Calculated properties

At the BEEF-vdW level, silicon on the nitrogen site in KNCO (space group R3m, rhombohedral) (1 of 16 replaced) shows a net spin moment of the cell of 1 μB and a largest spin moment on one atom of 0.183 μB.
At the LDA level, thallium on the lead site (site 1 of 2) in Pb₃O₄ (lead tetroxide) (space group Pbam, orthorhombic) (16.7% Tl doping) (remark: doubtful) shows a net spin moment of the cell of 0.000 μB and a largest spin moment on one atom of 0.000 μB.
According to r2SCAN, Mn substituting for Cd in CdCN2 (space group R-3m) (1 in 13) has a net spin moment of the cell of 5 μB and a largest spin moment on one atom of 4.408 μB.
According to r2SCAN+D3(BJ), a neutral silicon-site vacancy in CaSiF₆ (calcium silicofluoride) (space group Fm-3m, cubic) (simulation box of 32 atoms) has a net spin moment of the cell of 4 μB and a largest spin moment on one atom of 0.611 μB.
According to v2-sregTM, tin on the boron site in CuBC₄N₄ (copper(I) tetracyanoborate) (space group P-43m, cubic) (1 of 4 replaced) has a net spin moment of the cell of 0.999 μB and a largest spin moment on one atom of 0.120 μB.
According to r2SCAN, sulfur on the oxygen site (site 2 of 3) in Mn₄SnO₈ (space group C2/m, monoclinic) (1 of 16 replaced) (remark: not the ground state) has a net spin moment of the cell of 32 μB and a largest spin moment on one atom of 3.529 μB.
According to r2SCAN, a neutral sodium-site vacancy (site 1 of 2) in Na₃GaI₄ (space group I4/mmm, tetragonal) (simulation box of 32 atoms) (remark: doubtful: the moment doesn't fit the electron count, so bands are partly filled on this k-mesh) has a net spin moment of the cell of 0.555 μB and a largest spin moment on one atom of 0.054 μB.
At the r2SCAN+SOC level, selenium on the bromine site in Y₂O₂BrI (space group P4mm, tetragonal) (1 of 4 replaced) shows a net spin moment of the cell of 0.961 μB and a largest orbital moment on one atom, in size of 0.005 μB.
At the r2SCAN level, a neutral Bi interstitial in FeBi2F8 (space group C2/m) (33-atom cell) shows a net spin moment of the cell of 13 μB and a largest spin moment on one atom of 3.615 μB.
At the HISS level, a neutral V-on-Mo antisite (next to 6 S) in Mo3VS6Se2 (space group Cm) (24-atom cell) shows a net spin moment of the cell of 3.027 μB and a largest spin moment on one atom of 1.307 μB.
At the r2SCAN level, tantalum on the magnesium site in NaCl-type magnesium selenide (1 of 27 replaced) shows a net spin moment of the cell of 2.999 μB and a largest spin moment on one atom of 1.850 μB.
At the r2SCAN+D3(BJ) level, chlorine on the germanium site in B20 RuGe (1 of 16 replaced) shows a net spin moment of the cell of 1 μB and a largest spin moment on one atom of 0.224 μB.
According to MS-B86bl, zinc on the thallium site (site 2 of 2) in LaScTl₂Se₄ (space group P2/m, monoclinic) (1 of 8 replaced) has a net spin moment of the cell of 1 μB and a largest spin moment on one atom of 0.238 μB.
According to HSEsol, bismuth on the vanadium site (site 2 of 3) in V₃SnO₈ (space group P2, monoclinic) (1 of 6 replaced) has a net spin moment of the cell of 4 μB and a largest spin moment on one atom of 1.777 μB.
At the LDA level, germanium on the sulfur site in 1T-hafnium disulphide (5.56% Ge doping) (remark: doubtful) shows a net spin moment of the cell of 0.133 μB and a largest spin moment on one atom of 0.032 μB.
At the PBEsol level, a neutral Be vacancy (next to 2 S and 2 Se) in Be2Zn3SSe4 (space group Cm) (30-atom cell) (remark: doubtful) shows a net spin moment of the cell of 0.280 μB and a largest spin moment on one atom of 0.050 μB.
At the LDA level, cadmium on the titanium site in geikielite (magnesium metatitanate) (space group R-3, rhombohedral) (7.14% Cd doping) shows a net spin moment of the cell of 2 μB and a largest spin moment on one atom of 0.379 μB.
At the r2SCAN level, iron on the vanadium site in L12 VPd₃ (1 of 8 replaced) (remark: doubtful) shows a net spin moment of the cell of 14.53 μB.
According to HSE06, a neutral lithium-site vacancy (site 2 of 3) in Li₅IrO₄ (space group C2/m, monoclinic) (simulation box of 30 atoms) has a net spin moment of the cell of 7 μB and a largest spin moment on one atom of 1.620 μB.
According to PBEsol, tellurium on the arsenic site (next to 3 Al and 1 In) in In₂Al₂AsSb₃ (space group Cm, monoclinic) (1 of 6 replaced) (remark: doubtful) has a net spin moment of the cell of 0.331 μB and a largest spin moment on one atom of 0.027 μB.
According to HSE12s, a neutral Cr-on-In antisite (6-fold site) in CrIn2Se4 (space group Imma) (28-atom cell) has a net spin moment of the cell of 18.49 μB and a largest spin moment on one atom of 3.652 μB.
At the PBEsol level, lead on the gallium site in MnGaGe (space group P4/nmm, tetragonal) (1 of 8 replaced) (remark: doubtful) shows a net spin moment of the cell of 12.31 μB.
At the AM05+U level, N substituting for O in Li6CoO4 (space group P42/nmc) (1 in 16) shows a net spin moment of the cell of 13 μB and a largest spin moment on one atom of 2.827 μB.
At the PBEsol level, a neutral H vacancy (site 1 of 2) in KCuH2 (space group C2/m) (32-atom cell) shows a net spin moment of the cell of 1 μB and a largest spin moment on one atom of 0.028 μB.